Simulation summary

Task: estimate the r2SCAN result for Mg6Ag2Zn (Immm).
Answer: reflectance (450 nm) 85 %, reflectance (550 nm) 85 %, reflectance (633 nm) 84 % and reflectance (650 nm) 83 %

Task: estimate the r2SCAN result for TaNb8 (I4/mmm).
Answer: reflectance (450 nm) 56 %, reflectance (550 nm) 52 %, reflectance (633 nm) 52 % and reflectance (650 nm) 53 %